{"compound": "MgMn2Au3", "space_group": "P4/mmm", "method": "HISS", "remark": "not the ground state; without LO-TO splitting", "highest zone-center phonon [cm⁻¹]": 246}